DFT results

We ran r2SCAN on Zr2Nb4Au3C3 [C2/c, no. 15] and found that its mean Bader basin volume (Zr) is 13.4 Å³, its mean Bader basin volume (Nb) is 13.1 Å³, its mean Bader basin volume (Au) is 23.6 Å³ and its mean Bader basin volume (C) is 12.3 Å³.
When BaTi2O5 [C2] is calculated with r2SCAN, the mean Bader basin volume (Ba) is 21.9 Å³, the mean Bader basin volume (Ti) is 7.1 Å³ and the mean Bader basin volume (O) is 13.2 Å³.
When Nb3NiAl3Ge2 [P-62m, no. 189] is calculated with r2SCAN, the mean Bader basin volume (Nb) is 15.8 Å³, the mean Bader basin volume (Ni) is 22.2 Å³, the mean Bader basin volume (Al) is 7.5 Å³ and the mean Bader basin volume (Ge) is 22.1 Å³.
We ran r2SCAN on Sr2Au2Sn [Immm, no. 71] and found that its mean Bader basin volume (Sr) is 19.9 Å³, its mean Bader basin volume (Au) is 31.1 Å³ and its mean Bader basin volume (Sn) is 35.3 Å³.
When Sc2Pd4Sn3 [P-3m1, no. 164] is calculated with r2SCAN, the mean Bader basin volume (Sc) is 10.9 Å³, the mean Bader basin volume (Pd) is 20.3 Å³ and the mean Bader basin volume (Sn) is 20.9 Å³.
When C6H3Cl2OTl [P2_1/c, no. 14] is calculated with r2SCAN+rVV10, the mean Bader basin volume (Tl) is 29.9 Å³, the mean Bader basin volume (H) is 7.1 Å³, the mean Bader basin volume (C) is 10.0 Å³, the mean Bader basin volume (O) is 13.7 Å³ and the mean Bader basin volume (Cl) is 28.8 Å³.
When AgBeF3 [C2/c, no. 15] is calculated with r2SCAN, the mean Bader basin volume (Ag) is 18.1 Å³, the mean Bader basin volume (Be) is 1.3 Å³ and the mean Bader basin volume (F) is 14.0 Å³.
When Pt6Cu5Sn [Immm, no. 71] is calculated with r2SCAN, the mean Bader basin volume (Pt) is 17.4 Å³, the mean Bader basin volume (Cu) is 10.3 Å³ and the mean Bader basin volume (Sn) is 13.3 Å³.
We ran r2SCAN+rVV10 on C10H8CdCl2N2 [C2/c, no. 15] and found that its mean Bader basin volume (N) is 13.8 Å³, its mean Bader basin volume (H) is 6.4 Å³, its mean Bader basin volume (Cd) is 15.9 Å³, its mean Bader basin volume (C) is 10.0 Å³ and its mean Bader basin volume (Cl) is 32.5 Å³.
We ran r2SCAN on Mg2NiPdAs2 [Ibam, no. 72] and found that its mean Bader basin volume (Mg) is 6.2 Å³, its mean Bader basin volume (Ni) is 13.2 Å³, its mean Bader basin volume (Pd) is 19.3 Å³ and its mean Bader basin volume (As) is 27.4 Å³.
We ran r2SCAN+rVV10 on Rb2CaPaS4 [P2/m, no. 10] and found that its mean Bader basin volume (Rb) is 27.8 Å³, its mean Bader basin volume (Ca) is 13.6 Å³, its mean Bader basin volume (Pa) is 20.6 Å³ and its mean Bader basin volume (S) is 33.8 Å³.
When Rh3PdZn4 [I4/mmm] is calculated with r2SCAN, the mean Bader basin volume (Rh) is 16.3 Å³, the mean Bader basin volume (Pd) is 16.1 Å³ and the mean Bader basin volume (Zn) is 10.6 Å³.
We ran r2SCAN+rVV10 on Ag3BrCl3 [P2_1/m, no. 11] and found that its mean Bader basin volume (Ag) is 17.9 Å³, its mean Bader basin volume (Br) is 32.7 Å³ and its mean Bader basin volume (Cl) is 24.1 Å³.
When LuNiAl [P-62m, no. 189] is calculated with r2SCAN, the mean Bader basin volume (Lu) is 14.8 Å³, the mean Bader basin volume (Ni) is 23.0 Å³ and the mean Bader basin volume (Al) is 13.2 Å³.
We ran r2SCAN+rVV10 on C12H12Cl3N2Sb [P-1, no. 2] and found that its mean Bader basin volume (N) is 14.4 Å³, its mean Bader basin volume (H) is 6.3 Å³, its mean Bader basin volume (C) is 10.2 Å³, its mean Bader basin volume (Sb) is 19.8 Å³ and its mean Bader basin volume (Cl) is 33.1 Å³.
When Y2Mo4O15 [P2_1/c, no. 14] is calculated with r2SCAN, the mean Bader basin volume (Y) is 12.6 Å³, the mean Bader basin volume (Mo) is 10.7 Å³ and the mean Bader basin volume (O) is 17.2 Å³.
We ran r2SCAN+rVV10 on Tl2ThI2Br4 [C2/m, no. 12] and found that its mean Bader basin volume (Tl) is 34.4 Å³, its mean Bader basin volume (Th) is 21.5 Å³, its mean Bader basin volume (I) is 48.3 Å³ and its mean Bader basin volume (Br) is 38.7 Å³.
When ScZrTiIn [P4/nmm] is calculated with r2SCAN, the mean Bader basin volume (Sc) is 14.8 Å³, the mean Bader basin volume (Zr) is 24.4 Å³, the mean Bader basin volume (Ti) is 15.7 Å³ and the mean Bader basin volume (In) is 30.1 Å³.
When YSnBi2 [P4/mmm, no. 123] is calculated with r2SCAN+rVV10, the mean Bader basin volume (Y) is 17.9 Å³, the mean Bader basin volume (Sn) is 28.6 Å³ and the mean Bader basin volume (Bi) is 34.4 Å³.
When ZrFe2SiP [I4mm, no. 107] is calculated with r2SCAN, the mean Bader basin volume (Zr) is 13.4 Å³, the mean Bader basin volume (Fe) is 11.7 Å³, the mean Bader basin volume (Si) is 12.8 Å³ and the mean Bader basin volume (P) is 16.1 Å³.
When V4CoAuC2 [P-6m2, no. 187] is calculated with r2SCAN, the mean Bader basin volume (V) is 9.2 Å³, the mean Bader basin volume (Co) is 15.9 Å³, the mean Bader basin volume (Au) is 20.1 Å³ and the mean Bader basin volume (C) is 10.3 Å³.
When C8H12FeN2O4S [Pmc2_1, no. 26] is calculated with r2SCAN+rVV10, the mean Bader basin volume (N) is 12.1 Å³, the mean Bader basin volume (H) is 5.8 Å³, the mean Bader basin volume (Fe) is 10.0 Å³, the mean Bader basin volume (C) is 10.4 Å³, the mean Bader basin volume (O) is 15.0 Å³ and the mean Bader basin volume (S) is 3.5 Å³.
When Zr2Ni5Ir [Pbam, no. 55] is calculated with r2SCAN, the mean Bader basin volume (Zr) is 11.8 Å³, the mean Bader basin volume (Ni) is 12.8 Å³ and the mean Bader basin volume (Ir) is 18.8 Å³.
When CH6Cl3HgN [P3_2, no. 145] is calculated with r2SCAN+rVV10, the mean Bader basin volume (N) is 12.5 Å³, the mean Bader basin volume (H) is 4.8 Å³, the mean Bader basin volume (Hg) is 21.9 Å³, the mean Bader basin volume (C) is 10.1 Å³ and the mean Bader basin volume (Cl) is 30.9 Å³.